Simulation summary

| Formula | System | Method | Remark | log10(r_net / s⁻¹) per site at 150 °C, competing reactions neglected | log10(r_net / s⁻¹) per site at 250 °C, competing reactions neglected | log10(r_net / s⁻¹) per site at 350 °C, competing reactions neglected |
|---|---|---|---|---|---|---|
| non-crystalline HfO2 with 6.7 surface OH groups per square nanometer | reaction [C4H9S]* + ZrCl4 → Cl* + [C4H9S]ZrCl3 at a full inhibitor layer of butanethiol (bound by BuSH + OH* → C4H9S* + H2O; 3.3 per nm²), less one molecule per cell,, 10 Pa gas pressure, 1.19 nm² cell | transition-state theory on rev-vdW-DF2//r²SCAN+rVV10 | not checked against measurements; from a constrained structure, not a true saddle; one patch of a glass that a learned potential made; the separated products may be too high; with estimated vibrations | -1.7 | 2.1 | 2.9 |